DFT results

[DFT-PBEsol] diffusion of the Co vacancy along the coincidence interface of B20 CoSi(001) with Ti-terminated TiN(111), periodic interface cell with 6:15 surface cells, 0° between the lattices, TiN strain 1.5% × -2.4% (remark: the same calculation in r2SCAN missed its lab check; an idealized interface; not relaxed in its magnetic state; the saddle's electronic state is unsure; the interface was relaxed in a higher electronic state): minimum migration barrier over directions, relative to the bulk value = -0.47 eV, migration barrier in the easiest direction minus the bulk's, plus the segregation energy = -0.70 eV
[DFT-r2SCAN] diffusion of the Co vacancy along the coincidence interface of B20 CoSi(001) with bcc Ta(110), 6:15 surface unit cells, twist angle 1°, in-plane strain in Ta of 2.7% and -3.2% (remark: this method missed its lab check; an idealized interface; the host has moments that may be an artifact; not relaxed in its magnetic state; the saddle's electronic state is unsure; the interface was relaxed in a higher electronic state): minimum migration barrier over directions, relative to the bulk value = -0.40 eV, migration barrier in the easiest direction minus the bulk's, plus the segregation energy = -1.21 eV
[DFT-r2SCAN] diffusion of the Si self-interstitial along the coincidence interface of Si-terminated CoSi2(111) with Ti(0001), 7:12 surface unit cells, twist angle 10.9°, in-plane strain in Ti of -2.2% and -2.2% (remark: this method missed its lab check; an idealized interface; may depend on the cell's width; metastable, as the host can rebuild around the defect; the host has moments that may be an artifact; the defect probably lies lower away from the interface; not relaxed in its magnetic state; the defect's lowest form includes an antisite, and might come apart; the interface was relaxed in a higher electronic state): minimum migration barrier over directions, relative to the bulk value = -1.68 eV, migration barrier in the easiest direction minus the bulk's, plus the segregation energy = -3.02 eV
[RPBE] diffusion of the Ti self-interstitial along the coincidence interface of C54 TiSi2(001) with bcc Ta(110), matched at 6:15 surface cells, rotated by 10.7°, Ta strained by 1.6% and 0.2%, with a the shortest axis and c the longest (remark: the same calculation in r2SCAN missed its lab check; an idealized interface; a path might leave an antisite behind): minimum migration barrier over directions, relative to the bulk value = 1.44 eV, migration barrier in the easiest direction minus the bulk's, plus the segregation energy = -1.59 eV
[DFT-PBEsol] diffusion of the Si self-interstitial along the Σ5 (210)[001] symmetric tilt grain boundary in fluorite NiSi2 (remark: not checked against measurements; the defect's lowest form includes an antisite, and might come apart): minimum migration barrier over directions, relative to the bulk value = -0.43 eV, migration barrier in the easiest direction minus the bulk's, plus the segregation energy = -4.03 eV
[rev-vdW-DF2] diffusion of the Ti self-interstitial along the coincidence interface of C54 TiSi2(001) with two sheets of graphene, matched at 1:4 surface cells, rotated by 0.1°, graphene strained by -2.8% and -3.4%, with a the shortest axis and c the longest (remark: the same calculation in r2SCAN missed its lab check; an idealized interface; the defect's lowest form includes an antisite, and might come apart; a path might leave an antisite behind): minimum migration barrier over directions, relative to the bulk value = 1.35 eV, migration barrier in the easiest direction minus the bulk's, plus the segregation energy = -2.12 eV
[RPBE] diffusion of the Ni self-interstitial along the (011) twin boundary in MnP-type NiSi (remark: not checked against measurements; a path might leave an antisite behind): minimum migration barrier over directions, relative to the bulk value = -0.73 eV, migration barrier in the easiest direction minus the bulk's, plus the segregation energy = -0.92 eV
[DFT-PBEsol] diffusion of the Al interstitial or interstitialcy along the Σ13 (510)[001] symmetric tilt grain boundary in diamond-cubic Si, in the +1 charge state (remark: not checked against measurements; no finite-size charge correction; not relaxed in its magnetic state): minimum migration barrier over directions, relative to the bulk value = 0.21 eV
[RPBE] diffusion of the Al self-interstitial along the Σ3 (111)[1-10] symmetric tilt grain boundary in CsCl-type RuAl (remark: not checked against measurements; the defect's lowest form includes an antisite, and might come apart; a path might leave an antisite behind): minimum migration barrier over directions, relative to the bulk value = 1.23 eV, migration barrier in the easiest direction minus the bulk's, plus the segregation energy = -2.55 eV
[DFT-PBEsol] diffusion of the Al vacancy along the coincidence interface of RuAl(110) with Ta-terminated WC-type TaN(0001), periodic interface cell with 6:10 surface cells, 24.7° between the lattices, TaN strain 1.6% × -0.5% (remark: the same calculation in r2SCAN missed its lab check; an idealized interface; not relaxed in its magnetic state): minimum migration barrier over directions, relative to the bulk value = 0.17 eV, migration barrier in the easiest direction minus the bulk's, plus the segregation energy = -0.98 eV
[DFT-r2SCAN] diffusion of the Co vacancy along the coincidence interface of B20 CoSi(001) with Ta-terminated WC-type TaN(0001), periodic interface cell with 8:21 surface cells, 0° between the lattices, TaN strain -0.5% × -1.5% (remark: this method missed its lab check; an idealized interface; the host has moments that may be an artifact; not relaxed in its magnetic state; the saddle's electronic state is unsure; the interface was relaxed in a higher electronic state): minimum migration barrier over directions, relative to the bulk value = -0.60 eV, migration barrier in the easiest direction minus the bulk's, plus the segregation energy = -0.98 eV
[RPBE+D4] diffusion of the Si vacancy along the coincidence interface of Pnma NiSi(010) with two sheets of graphene, commensurate 4:21 surface cells, θ = 12.6°, ε(graphene) = 2.4%, 1% (remark: the same calculation in r2SCAN missed its lab check; an idealized interface; its dispersion energy is unsure): minimum migration barrier over directions, relative to the bulk value = 0.49 eV, migration barrier in the easiest direction minus the bulk's, plus the segregation energy = -0.93 eV
[DFT-PBEsol] diffusion of self-interstitial Al in the plane of the Σ3 (112)/[1-10] symmetric tilt GB in NiAl (CsCl prototype) (remark: not checked against measurements; a path might leave an antisite behind; the defect's lowest form includes an antisite, and might come apart): minimum migration barrier over directions, relative to the bulk value = 0.67 eV, migration barrier in the easiest direction minus the bulk's, plus the segregation energy = -0.76 eV
[DFT-PBEsol] diffusion of the Al self-interstitial along the coincidence interface of RuAl(110) with Ti-terminated TiN(111), matched at 13:21 surface cells, rotated by 11.3°, TiN strained by 1.7% and -1.2% (remark: the same calculation in r2SCAN missed its lab check; an idealized interface; the defect's lowest form includes an antisite, and might come apart; may depend on the cell's width; a path might leave an antisite behind): minimum migration barrier over directions, relative to the bulk value = 0.74 eV, migration barrier in the easiest direction minus the bulk's, plus the segregation energy = -1.22 eV